r²SCAN on HSE06 geometries predicts that an In-vacancy complex (V_{Ge}–In_{Ge}) in diamond-cubic Ge (at the measured lattice, charge -2, spin 1/2, about C2h symmetry, nucleus: In with 6 Ge at 2.83 to 2.86 Å, part of the defect, 2.85 Å from the atom with the most spin) (remark: probably depends on the cell's size; sensitive to the k-mesh) has an atomic spin population (Voronoi partitioning) of -0.002 electrons.

binary-encounter-Bethe (BEB) theory on G0W0 levels//ωB97X-D3(BJ) predicts that gaseous [InI3]2 (name: indium triiodide dimer) (remark: not checked against measurements) has an electron-impact total ionization cross section (TICS) at 10 eV of 0.268 Å², an electron-impact total ionization cross section (TICS) at 12 eV of 4.52 Å², an electron-impact total ionization cross section (TICS) at 15 eV of 12.4 Å², an electron-impact total ionization cross section (TICS) at 20 eV of 22.3 Å², an electron-impact total ionization cross section (TICS) at 30 eV of 33.5 Å² and an electron-impact total ionization cross section (TICS) at 50 eV of 39.8 Å².

rev-vdW-DF2 predicts that the reaction ZrBr4* + Si* → ZrBr3* + SiBr* on Si-terminated ZrSi2(021) (axes c < a < b) (remark: the saddle has no imaginary mode on a rigid slab) has a Zr-Br bond length in the transition state (breaking bond) of 3.19 Å, a Br···Si distance in the TS geometry (bond making) of 3.28 Å, a net Bader charge of the adsorbate at the transition state of -0.50 e and a ZPE difference between transition state and initial state of -0.01 eV.

HSE06 predicts that Nb incorporated on the Hf sublattice paired with F incorporated on the O sublattice (Nb_{Hf}–F_{O}) in baddeleyite-type HfO2 (charge +1, spin 1/2, on the O site with 3 Hf at a mean 2.08 Å, about C1 symmetry, nucleus: F with 2 Hf at 2.13 to 2.25 Å and 1 Nb at 2.22 Å, part of the defect, 2.22 Å from the atom with the most spin) has an atomic spin population (Voronoi partitioning) of 0.034 electrons and a p contribution to the site's PAW-sphere spin magnetisation of 0.006 electrons.

LAK on r²SCAN geometries gives a Ga atom (bonded to 4 O; 3.55 Å from the defect) at interstitial H (charge +1; as a hydroxyl; nearest metals Ga at 2.4 Å, Ga at 2.4 Å, Ga at 3.0 Å, Ga at 3.1 Å and In at 3.4 Å) in amorphous In-Ga mixed oxide with a molar In-to-Ga ratio of 1:2 (remark: such values missed their lab check; a learned potential made the glass) a nuclear quadrupole coupling constant C_Q of ⁷¹Ga of -14.8 MHz.

LDA gives perovskite BaZrO3 with 2 Nb for Zr and 1 Ba vacancy in 8 formula units (lowest arrangement found, stress-free, space group R-3m) (remark: not checked against measurements) a computed band-gap energy of 2.73 eV.

rev-vdW-DF2//r²SCAN+rVV10 gives the removal of one surface atom as Ir(g) on clean Ir(100) surface after uptake of 0.9 N atoms/nm² (A = 1.18 nm² per surface cell) (remark: not checked against measurements; an upper bound) an E_removal (easiest site found, any ligands from the surface) of 8.04 eV.

HSE06 on r²SCAN geometries gives an In atom (with a share of the trapped electrons; neighbours O at 2.12, 2.14, 2.30 and 2.37 Å; nearest metal In at 2.87 Å; 1.69 Å from the defect) at an O vacancy with one H 4.0 Å away (charge -1; as H on metal; the missing O was bonded to 2 In and 2 Zn; the metals nearest to the vacant site are In at 1.3 Å, In at 1.7 Å, In at 2.8 Å, Zn at 3.8 Å and Ga at 3.8 Å) in amorphous indium gallium zinc oxide with an atomic ratio of In:Ga:Zn = 3:1:2 (remark: such values missed their lab check, which had only other elements; a learned potential made the glass; metals trap two of the electrons, and in HSE06 such forms are almost never as stable as charge +1) a C_Q(¹¹⁵In) of 393 MHz and an EFG asymmetry parameter η of 0.49.

HSE06 gives Mg incorporated on the In sublattice (Mg_{In}) in ZB InP (lowest formation energy configuration for each q) a variation in defect formation energy with Fermi level at the top of the valence band, charge state -1, isotropic volume change of -1.5% of -20 meV, a variation in defect formation energy with Fermi level at the top of the valence band, charge state -1, isotropic volume change of +1.5% of 17 meV, an E_form(ε_biax = -2%) − E_form(ε_biax = 0), (001) plane, q = -1, EF = EV of -106 meV, an E_form(ε_biax = +2%) − E_form(ε_biax = 0), (001) plane, q = -1, EF = EV of -111 meV, a strain-induced shift in formation energy for charge state q = -1 with EF at the valence band maximum, uniaxial stress along [110], ε = -1% of -58 meV and a strain-induced shift in formation energy for charge state q = -1 with EF at the valence band maximum, uniaxial stress along [110], ε = +1% of -27 meV.

harmonic transition-state theory on optB88-vdW//rev-vdW-DF2 gives the reaction Sc(MeCp)3* → Sc(cyclo[C(CH2)CHCHCHCH])(MeCp)2* + H* on Al/Sc-terminated Al3Sc(111) precovered with 6.9 H per nm² (lateral cell area: 2.03 nm²) (remark: the same calculation in rev-vdW-DF2 missed its lab check on clean surfaces' barriers; the barrier may be too high, as the path starts above the reactants' lowest state; the search may have missed a lower arrangement of the layer; any barrier to entering the layer is left out; may be too fast, as any rise to the separated fragments isn't counted) a log10 of the probability of reaction per impinging gas molecule at 300 °C, provided the layer does not block it of -6.1.

optB88-vdW//rev-vdW-DF2 predicts that the forward step from cyclo[CCHCHCHCH]* to cyclo[CCCHCHCH]* + H* on the Al/Cu-terminated (101) surface of θ-CuAl2 (remark: not checked against measurements) has an energy of reaction with all species adsorbed separately of 0.28 eV.

LDA on r²SCAN+rVV10 geometries gives an unsupported (001) nanosheet comprising 6 cationic layers of antipolar Pbca-Hf0.5Zr0.5O2 (hkl for a, b, c = 10.0, 5.2, 5.1 Å, Hf and Zr on alternating planes, no adsorbates, 1 Sr_Hf and 1 V_O in each 53 Å² surface cell, dopants in the first subsurface cation layer) (remark: the same calculation in r2SCAN+rVV10 missed its lab check; includes a lasting rearrangement of the host; the doped film is only metastable with the dopants in the middle; includes a rearrangement of a face with the dopants in the middle) a strontium segregation energy relative to the mid-slab position, negative values favorable of -1.115 eV per Sr.

HSE06 on r²SCAN geometries predicts that an In atom (bonded to 5 O at 2.06 to 2.25 Å) in amorphous In-Ga mixed oxide with a molar In-to-Ga ratio of 3:1 (defect-free, melt-quenched sample 6) (remark: such values missed their lab check, which had only other elements; a learned potential made the glass) has a C_Q(¹¹⁵In) of 240 MHz.

HSE06 on r²SCAN geometries predicts that an O atom (bonded to 2 In and 2 Ga; 4.00 Å from the defect) at interstitial H (charge -1; as a hydroxyl; nearest metals Zn at 2.6 Å, Zn at 2.7 Å, Ga at 2.7 Å, In at 2.8 Å and Ga at 2.9 Å) in amorphous In-Ga-Zn oxide (In:Ga:Zn = 1:3:2) (remark: such values missed their lab check; a learned potential made the glass; metals trap two of the electrons, and in HSE06 such forms are almost never as stable as charge +1) has a ¹⁷O QCC (C_Q) of -2.94 MHz.

transition-state theory on HSE06//r²SCAN+rVV10 with r²SCAN+rVV10's prefactor predicts that a single Na adatom on clean MgO(100) (remark: the same calculation in r2SCAN+rVV10 missed its lab check on barriers) has a rate constant k_hop(25 °C) per path, easiest direction of 4.8e+10 s⁻¹ and a rate constant k_hop(100 °C) per path, easiest direction of 1.2e+11 s⁻¹.

r²SCAN predicts that AlN (P63mc) with Se on 6.25% of the N sites (3.0×10²¹ cm⁻³) (periodic array of neutral dopants, at the undoped r2SCAN lattice, no spin-orbit coupling) (remark: not checked against measurements; the structure may be peculiar to so small a cell; the conduction band edge is ill-defined) has a doping-induced energy shift of the lowest sublevel of the split minority-spin conduction band minimum of -0.525 eV, a spectral weight (SW) of the lowest-energy minority-spin level arising from CBM splitting of 50 %, an energy of the second-lowest minority-spin CBM-derived level relative to the undoped CBM of 0.616 eV and a spectral weight of the second-lowest-energy component of the split conduction band minimum in the minority-spin channel of 37 %.

HSE06 on r²SCAN+rVV10 geometries predicts that polar orthorhombic (Pca21) HfO2 with uncompensated vacancies on 3.12% of the O sites (clamped to the polar phase's (111) plane at +2% biaxial strain, in its own lowest orientation, Hf32O62 cell) (remark: not checked against measurements) has a computed band-gap energy (counting any defect levels) of 2.07 eV.

PBEsol gives the band of the skeletal bend at C bonded to three C, Pt and Ru (mixed with the C-C stretch of CH2 bonded to C and Ru; rock of CH2 bonded to C and Ru; the highest in wavenumber of 4 such; one mode per cell) at the reacting site after the step Pt(MeCp)Me3 → C9H15Pt* + H* (Pt(MeCp)Me3 dissociates at a C-H bond of the ring's methyl) on Ru(0001), with a quarter layer of O in hcp hollows (2×2) (1.0 nm² cell) (remark: not checked against measurements; the product may have lower forms) an IR band intensity per simulation cell (electric field along the surface normal) of 2.2 km/mol.

HSE06 predicts that a Si-on-Hf antisite defect paired with Al incorporated on the Si sublattice (Si_{Hf}–Al_{Si}) in HfSiO4 [I41/amd, tetragonal] (charge 0, spin 1/2, about C1 symmetry, nucleus: Al with 4 O at 1.73 to 1.87 Å, part of the defect, 1.87 Å from the atom with the most spin) (remark: a lower, rearranged state exists; the sign means little, as η is near 1) has a quadrupole coupling constant CQ(²⁷Al) of 7.84 MHz and an EFG asymmetry parameter η of 0.90.

r²SCAN-D4/SMD//B3LYP-D4 predicts that the aqueous cleavage of the Si-O bond of Si-OH at a corner of the cube Si8O12, whose other corners bear H (a cluster model of SiO2) by OH⁻ (3 additional explicit water molecules, 1 M etchant, associative mechanism) (remark: this method missed its lab check) has an effective activation Gibbs energy at 25 °C (maximum rise above the lowest preceding minimum, reactants included) of 64.6 kJ/mol and a log10(k_Eyring/s⁻¹) per bond at 25 °C with 1 mol/L etchant of 1.5.

LAK with a full core hole on r²SCAN geometries predicts that an O atom (neighbours Ga at 1.85 Å (which has 4 O), Zn at 2.10 Å (4 O), Zn at 2.11 Å (4 O), In at 2.48 Å (6 O); 1.64 Å from the defect) at an O vacancy (charge +2; the missing O was bonded to 1 In, 1 Ga and 2 Zn; nearest metals Zn at 1.9 Å, Zn at 2.2 Å, Ga at 2.4 Å, In at 2.6 Å and Zn at 3.1 Å) in amorphous indium gallium zinc oxide with an atomic ratio of In:Ga:Zn = 5:1:6 (spectrum broadened by 1 eV, photon energies calibrated using the experimental ZnO peak) (remark: not checked against measurements; a learned potential made the glass) has a cross section at the 1st of 3 maxima in the O K-edge NEXAFS spectrum of 1.02 Mb, a cross section at the 2nd of 3 maxima in the O K-edge NEXAFS of 0.84 Mb and an O K-edge absorption cross section at the 3rd of 3 peaks of 0.65 Mb.

r²SCAN predicts that an O atom (bonded to 2 In and 2 Zn; 2.91 Å from the defect) at an O vacancy holding one H (charge +1; as H on metal; the missing O was bonded to 1 In and 3 Zn; nearest metals Zn at 1.9 Å, Zn at 2.0 Å, In at 2.3 Å, Zn at 2.6 Å and Zn at 3.4 Å) in amorphous In-Zn mixed oxide with a molar In-to-Zn ratio of 1:2 (remark: not checked against measurements; a learned potential made the glass; without the cell's charged background, about 0.2 eV higher per unit of positive charge; with the core hole its sign may differ) has a ΔEB(O 1s, initial state) with respect to the pristine-film O average of 0.35 eV and an O 1s BE shift (initial state only, same atom, defective minus pristine) of 0.13 eV.

r²SCAN molecular dynamics gives one impact of a neutral 15 eV Ar atom on bare amorphous Al2O3 (incident along the normal, aimed at a point 0.1 Å from the highest Al atom, on a line that passes 0.10 Å from Al 0.5 Å below the top and 1.69 Å from O at the top, slab at 0 K) (remark: not checked against measurements; the total energy wasn't well conserved; one trajectory, not a mean; a learned potential made the glass) a final translational energy E_f of scattered Ar of 1.21 eV and a reflected Ar energy as a percentage of its incident energy of 8.1 %.

PBEsol predicts that the band of the umbrella of CH3 bonded to C (mixed with the wag of CH2 bonded to C and N; 2 modes per cell) at the reacting site before the step O-H* + O-SiH2(NEt2)* → (O)2SiH2* + HNEt2 (earlier: SiH2(NEt2)2 binds at O-H and loses NEt2 as HNEt2) on OH-terminated amorphous InGaZnO4 (6.9 OH nm⁻²) (A_cell = 1.2 nm²) (remark: not checked against measurements; one small patch, and a learned potential made the glass; rough, from few k-points) has an integrated IR absorption intensity per cell, summed over both in-plane polarisations of 23 km/mol.